First-principles data

Formula	Space group	Case	Theory	Band gap by G0W0 from HSE06 with spin-orbit coupling [eV]	Splitting of the conduction edge between the spins by G0W0 from HSE06 with spin-orbit coupling [eV]	Margin from the conduction edge up to the lowest empty d level by G0W0 from HSE06 with spin-orbit coupling [eV]
AlO3V	No. 148	start: HSE06	spin-polarised G₀W₀@HSE06 (with r2SCAN+U's spin-orbit coupling added)	3.43	0.00	0.00
Mg3NiO4	R-3m	start: HSE06	spin-polarised G₀W₀@HSE06 (with r2SCAN+U's spin-orbit coupling added)	6.59	0.17	0.29
O3ScV	No. 148	start: HSE06	spin-polarised G₀W₀@HSE06 (with PBEsol+U's spin-orbit coupling added)	3.17	0.84	0.00
Mg4O5V	No. 12	start: HSE06	spin-polarised G₀W₀@HSE06 (with r2SCAN+U's spin-orbit coupling added)	4.29	0.00	1.68
O4SnV	No. 109	start: HSE06	spin-polarised G₀W₀@HSE06 (with r2SCAN+U's spin-orbit coupling added)	2.82	0.00	0.00
MoO6V3	No. 148	start: HSE06	spin-polarised G₀W₀@HSE06 (with PBEsol+U's spin-orbit coupling added)	1.84	0.00	0.00
F12MnSb2	No. 2	start: HSE06	spin-polarised G₀W₀@HSE06 (with r2SCAN+U's spin-orbit coupling added)	7.07	0.21	3.87